Calculated properties

Within ωB97X-D3(BJ), gaseous MoCl3(NH2)⁻ (quartet, anion of: amidotrichloromolybdenum) is found to have a θ_max(Cl–Mo–N) of 131 deg.